Computed values

tetragonal V₂H in I4₁/amd (after r2SCAN structural relaxation) was studied in LAK + Boltzmann transport with a constant relaxation time (remark: the same calculation in r2SCAN missed its lab check on Hall coefficients for a constant mean free path), where its ordinary Hall coefficient for B ∥ a and ωcτ ≪ 1 at 295 K (RH < 0 for electrons) equals 1.76 ×10⁻¹⁰ m³/C, its low-field ordinary Hall coefficient RH at 295 K for B ∥ c equals 0.934 ×10⁻¹⁰ m³/C and its 295 K ordinary Hall coeff. (low field, avg. over directions, − for electrons, + for holes) equals 1.49 ×10⁻¹⁰ m³/C. NP-LaPtSn (r²SCAN meta-GGA geometry, axes labelled c, a, b from longest to shortest) was studied in r2SCAN + Boltzmann transport with a constant mean free path (remark: this method missed its lab check; the mean Hall coefficient's sign depends on the scattering that is assumed; the bands' parts of the mean Hall coefficient nearly cancel, so unequal scattering could change even its sign; so anisotropic that a polycrystal's value can lie far from the mean), where its ordinary Hall coefficient for B ∥ a and ωcτ ≪ 1 at 295 K (RH < 0 for electrons) equals 4.39 ×10⁻¹⁰ m³/C, its ordinary Hall coefficient for B ∥ b and ωcτ ≪ 1 at 295 K (RH < 0 for electrons) equals -8.93 ×10⁻¹⁰ m³/C, its low-field ordinary Hall coefficient RH at 295 K for B ∥ c equals 4.00 ×10⁻¹⁰ m³/C and its 295 K ordinary Hall coeff. (low field, avg. over directions, − for electrons, + for holes) equals -0.180 ×10⁻¹⁰ m³/C. Within r2SCAN + Boltzmann transport with a constant relaxation time, antiperovskite Ti₃AlC (after r2SCAN structural relaxation) (remark: this method missed its lab check on Hall coefficients for a constant mean free path; the lattice has imaginary phonons at 295 K in one or more functionals) is found to have a 295 K ordinary Hall coeff. (low field, − for electrons, + for holes) of 1.94 ×10⁻¹⁰ m³/C. Within HSE06 + Boltzmann transport with a constant mean free path, cubic LiPt₂ in Fd3̄m (after r2SCAN structural relaxation) (remark: the same calculation in r2SCAN missed its lab check) is found to have a 295 K ordinary Hall coeff. (low field, − for electrons, + for holes) of 1.78 ×10⁻¹⁰ m³/C. tetragonal TiGeSb in P4/nmm (after r2SCAN structural relaxation) was studied in LAK + Boltzmann transport with a constant relaxation time (remark: the same calculation in r2SCAN missed its lab check on Hall coefficients for a constant mean free path; a component's sign depends on the scattering that is assumed; so anisotropic that a polycrystal's value can lie far from the mean), where its ordinary Hall coefficient for B ∥ a and ωcτ ≪ 1 at 295 K (RH < 0 for electrons) equals -0.562 ×10⁻¹⁰ m³/C, its low-field ordinary Hall coefficient RH at 295 K for B ∥ c equals 2.41 ×10⁻¹⁰ m³/C and its 295 K ordinary Hall coeff. (low field, avg. over directions, − for electrons, + for holes) equals 0.429 ×10⁻¹⁰ m³/C. orthorhombic LiSr₂Ge₃ in Fmmm (crystal structure from r²SCAN, cell edges a, b, c in order of increasing length) was studied in r2SCAN + Boltzmann transport with a constant relaxation time (remark: this method missed its lab check on Hall coefficients for a constant mean free path; the mean Hall coefficient's sign depends on the scattering that is assumed; so anisotropic that a polycrystal's value can lie far from the mean), where its ordinary Hall coefficient for B ∥ a and ωcτ ≪ 1 at 295 K (RH < 0 for electrons) equals -3.96 ×10⁻¹⁰ m³/C, its ordinary Hall coefficient for B ∥ b and ωcτ ≪ 1 at 295 K (RH < 0 for electrons) equals -19.3 ×10⁻¹⁰ m³/C, its low-field ordinary Hall coefficient RH at 295 K for B ∥ c equals 59.3 ×10⁻¹⁰ m³/C and its 295 K ordinary Hall coeff. (low field, avg. over directions, − for electrons, + for holes) equals 12.0 ×10⁻¹⁰ m³/C. Within PBEsol + Boltzmann transport with a constant mean free path, cubic La₄Pb₃ in I4̄3d (after r2SCAN structural relaxation) (remark: the same calculation in r2SCAN missed its lab check; its Fermi surface is small, so slight doping could change this greatly; it has a gap, or nearly one, in some functional, so may be no metal; the mean Hall coefficient's sign depends on the scattering that is assumed) is found to have a 295 K ordinary Hall coeff. (low field, − for electrons, + for holes) of -95.8 ×10⁻¹⁰ m³/C. monoclinic Pd₇Se₂ in P2₁/c (r²SCAN meta-GGA geometry, axes labelled c, a, b from longest to shortest) was studied in LAK + Boltzmann transport with a constant relaxation time (remark: the same calculation in r2SCAN missed its lab check on Hall coefficients for a constant mean free path; the mean Hall coefficient's sign depends on the scattering that is assumed), where its 295 K ordinary Hall coeff. (low field, avg. over directions, − for electrons, + for holes) equals 0.682 ×10⁻¹⁰ m³/C. hexagonal CaIn₂ in P6₃/mmc (after r2SCAN structural relaxation) was studied in PBEsol + Boltzmann transport with a constant mean free path (remark: the same calculation in r2SCAN missed its lab check; the mean Hall coefficient's sign depends on the scattering that is assumed; so anisotropic that a polycrystal's value can lie far from the mean), where its ordinary Hall coefficient for B ∥ a and ωcτ ≪ 1 at 295 K (RH < 0 for electrons) equals -7.45 ×10⁻¹⁰ m³/C, its low-field ordinary Hall coefficient RH at 295 K for B ∥ c equals -14.6 ×10⁻¹⁰ m³/C and its 295 K ordinary Hall coeff. (low field, avg. over directions, − for electrons, + for holes) equals -9.85 ×10⁻¹⁰ m³/C. Li2Ga in Cmcm (r2SCAN structure, axes c < a < b) was studied in HSE06 + Boltzmann transport with a constant mean free path (remark: the same calculation in r2SCAN missed its lab check; a component's sign depends on the scattering that is assumed), where its ordinary Hall coefficient for B ∥ a and ωcτ ≪ 1 at 295 K (RH < 0 for electrons) equals 3.06 ×10⁻¹⁰ m³/C, its ordinary Hall coefficient for B ∥ b and ωcτ ≪ 1 at 295 K (RH < 0 for electrons) equals 1.12 ×10⁻¹⁰ m³/C, its low-field ordinary Hall coefficient RH at 295 K for B ∥ c equals -0.216 ×10⁻¹⁰ m³/C and its 295 K ordinary Hall coeff. (low field, avg. over directions, − for electrons, + for holes) equals 1.32 ×10⁻¹⁰ m³/C. Within HSE06 + Boltzmann transport with a constant relaxation time, hexagonal Mg2Ni in P6222 (r2SCAN structure) (remark: the same calculation in r2SCAN missed its lab check on Hall coefficients for a constant mean free path; the mean Hall coefficient's sign depends on the scattering that is assumed) is found to have an ordinary Hall coefficient for B ∥ a and ωcτ ≪ 1 at 295 K (RH < 0 for electrons) of 1.31 ×10⁻¹⁰ m³/C, a low-field ordinary Hall coefficient RH at 295 K for B ∥ c of 0.346 ×10⁻¹⁰ m³/C and a 295 K ordinary Hall coeff. (low field, avg. over directions, − for electrons, + for holes) of 0.986 ×10⁻¹⁰ m³/C. Within r2SCAN + Boltzmann transport with electron-phonon scattering, Li2PdGa in F-43m (remark: this method missed its lab check on Hall coefficients for a constant mean free path) is found to have a 295 K ordinary Hall coeff. (low field, − for electrons, + for holes) of 0.795 ×10⁻¹⁰ m³/C and a phonon-limited μH(295 K) of 9.2 cm2/V·s. Within r2SCAN + Boltzmann transport with a constant mean free path, cubic ZrAs in Fm3̄m (after r2SCAN structural relaxation) (remark: this method missed its lab check; the lattice has imaginary phonons at 295 K in one or more functionals) is found to have a 295 K ordinary Hall coeff. (low field, − for electrons, + for holes) of -1.98 ×10⁻¹⁰ m³/C. rhombohedral CsGa₇ in R3̄m (after r2SCAN structural relaxation) was studied in r2SCAN with spin–orbit coupling + Boltzmann transport with a constant mean free path (remark: the same calculation in r2SCAN missed its lab check; a component's sign depends on the scattering that is assumed; so anisotropic that a polycrystal's value can lie far from the mean), where its ordinary Hall coefficient for B ∥ a and ωcτ ≪ 1 at 295 K (RH < 0 for electrons) equals -76.6 ×10⁻¹⁰ m³/C, its low-field ordinary Hall coefficient RH at 295 K for B ∥ c equals -14.3 ×10⁻¹⁰ m³/C and its 295 K ordinary Hall coeff. (low field, avg. over directions, − for electrons, + for holes) equals -55.9 ×10⁻¹⁰ m³/C. tetragonal Sc₂Ir₅SiB₂ in P4/mbm (after r2SCAN structural relaxation) was studied in HSE06 + Boltzmann transport with a constant relaxation time (remark: the same calculation in r2SCAN missed its lab check on Hall coefficients for a constant mean free path; so anisotropic that a polycrystal's value can lie far from the mean), where its ordinary Hall coefficient for B ∥ a and ωcτ ≪ 1 at 295 K (RH < 0 for electrons) equals -2.62 ×10⁻¹⁰ m³/C, its low-field ordinary Hall coefficient RH at 295 K for B ∥ c equals -25.8 ×10⁻¹⁰ m³/C and its 295 K ordinary Hall coeff. (low field, avg. over directions, − for electrons, + for holes) equals -10.4 ×10⁻¹⁰ m³/C. Within PBEsol + Boltzmann transport with a constant mean free path, HfCuSi in Pnma (r2SCAN structure, axes b < a < c) (remark: the same calculation in r2SCAN missed its lab check) is found to have an ordinary Hall coefficient for B ∥ a and ωcτ ≪ 1 at 295 K (RH < 0 for electrons) of 2.92 ×10⁻¹⁰ m³/C, an ordinary Hall coefficient for B ∥ b and ωcτ ≪ 1 at 295 K (RH < 0 for electrons) of 3.60 ×10⁻¹⁰ m³/C, a low-field ordinary Hall coefficient RH at 295 K for B ∥ c of 1.48 ×10⁻¹⁰ m³/C and a 295 K ordinary Hall coeff. (low field, avg. over directions, − for electrons, + for holes) of 2.67 ×10⁻¹⁰ m³/C. Within HSE06 + Boltzmann transport with a constant relaxation time, hexagonal LaOs₂ in P6₃/mmc (after r2SCAN structural relaxation) (remark: the same calculation in r2SCAN missed its lab check on Hall coefficients for a constant mean free path; a component's sign depends on the scattering that is assumed) is found to have an ordinary Hall coefficient for B ∥ a and ωcτ ≪ 1 at 295 K (RH < 0 for electrons) of 1.19 ×10⁻¹⁰ m³/C, a low-field ordinary Hall coefficient RH at 295 K for B ∥ c of -3.57 ×10⁻¹⁰ m³/C and a 295 K ordinary Hall coeff. (low field, avg. over directions, − for electrons, + for holes) of -0.399 ×10⁻¹⁰ m³/C. Within PBEsol + Boltzmann transport with a constant mean free path, A15 Nb₃Bi (after r2SCAN structural relaxation) (remark: the same calculation in r2SCAN missed its lab check; the mean Hall coefficient's sign depends on the scattering that is assumed) is found to have a 295 K ordinary Hall coeff. (low field, − for electrons, + for holes) of 4.40 ×10⁻¹⁰ m³/C. Within HSE06 + Boltzmann transport with a constant relaxation time, orthorhombic CaGe in Cmcm (crystal structure from r2SCAN, cell edges c, a, b in order of increasing length) (remark: the same calculation in r2SCAN missed its lab check on Hall coefficients for a constant mean free path; the mean Hall coefficient's sign depends on the scattering that is assumed; so anisotropic that a polycrystal's value can lie far from the mean) is found to have an ordinary Hall coefficient for B ∥ a and ωcτ ≪ 1 at 295 K (RH < 0 for electrons) of -6.14 ×10⁻¹⁰ m³/C, an ordinary Hall coefficient for B ∥ b and ωcτ ≪ 1 at 295 K (RH < 0 for electrons) of 11.1 ×10⁻¹⁰ m³/C, a low-field ordinary Hall coefficient RH at 295 K for B ∥ c of 3.00 ×10⁻¹⁰ m³/C and a 295 K ordinary Hall coeff. (low field, avg. over directions, − for electrons, + for holes) of 2.65 ×10⁻¹⁰ m³/C. Within RPBE + Boltzmann transport with electron-phonon scattering, L12 LaTl₃ (remark: the same calculation in r2SCAN missed its lab check on Hall coefficients for a constant mean free path) is found to have a 295 K ordinary Hall coeff. (low field, − for electrons, + for holes) of -3.37 ×10⁻¹⁰ m³/C and a phonon-limited μH(295 K) of 13 cm2/V·s. Within r2SCAN with spin–orbit coupling + Boltzmann transport with a constant mean free path, tetragonal Nb₅Pd₄As₄ in I4/m (after r2SCAN structural relaxation) (remark: the same calculation in r2SCAN missed its lab check) is found to have an ordinary Hall coefficient for B ∥ a and ωcτ ≪ 1 at 295 K (RH < 0 for electrons) of 1.90 ×10⁻¹⁰ m³/C, a low-field ordinary Hall coefficient RH at 295 K for B ∥ c of 7.51 ×10⁻¹⁰ m³/C and a 295 K ordinary Hall coeff. (low field, avg. over directions, − for electrons, + for holes) of 3.77 ×10⁻¹⁰ m³/C. Within LAK + Boltzmann transport with a constant mean free path, orthorhombic YNiSi in Pnma (r²SCAN meta-GGA geometry, axes labelled c, a, b from longest to shortest) (remark: the same calculation in r2SCAN missed its lab check; so anisotropic that a polycrystal's value can lie far from the mean) is found to have an ordinary Hall coefficient for B ∥ a and ωcτ ≪ 1 at 295 K (RH < 0 for electrons) of 4.75 ×10⁻¹⁰ m³/C, an ordinary Hall coefficient for B ∥ b and ωcτ ≪ 1 at 295 K (RH < 0 for electrons) of -1.48 ×10⁻¹⁰ m³/C, a low-field ordinary Hall coefficient RH at 295 K for B ∥ c of 3.11 ×10⁻¹⁰ m³/C and a 295 K ordinary Hall coeff. (low field, avg. over directions, − for electrons, + for holes) of 2.13 ×10⁻¹⁰ m³/C. Within LAK + Boltzmann transport with a constant relaxation time, cubic Ca₆Ag₁₆N in Im3̄m (after r2SCAN structural relaxation) (remark: the same calculation in r2SCAN missed its lab check on Hall coefficients for a constant mean free path; the mean Hall coefficient's sign depends on the scattering that is assumed) is found to have a 295 K ordinary Hall coeff. (low field, − for electrons, + for holes) of -0.063 ×10⁻¹⁰ m³/C. Within HSE06 + Boltzmann transport with a constant relaxation time, CrB-type CaSi (crystal structure from r2SCAN, cell edges c, a, b in order of increasing length) (remark: the same calculation in r2SCAN missed its lab check on Hall coefficients for a constant mean free path; the mean Hall coefficient's sign depends on the scattering that is assumed; so anisotropic that a polycrystal's value can lie far from the mean) is found to have an ordinary Hall coefficient for B ∥ a and ωcτ ≪ 1 at 295 K (RH < 0 for electrons) of -7.52 ×10⁻¹⁰ m³/C, an ordinary Hall coefficient for B ∥ b and ωcτ ≪ 1 at 295 K (RH < 0 for electrons) of 17.5 ×10⁻¹⁰ m³/C, a low-field ordinary Hall coefficient RH at 295 K for B ∥ c of 6.85 ×10⁻¹⁰ m³/C and a 295 K ordinary Hall coeff. (low field, avg. over directions, − for electrons, + for holes) of 5.60 ×10⁻¹⁰ m³/C.